Simulation summary

formula	symmetry	functional	remark	result
Zr2Sn2S5Se3	P3m1	HSE06+D3	-	volume per atom 24.4 Å^3/atom
C5H13N3O3	P-1	r2SCAN+D3(BJ)	doubtful	electron effective mass m* 6.71 m_e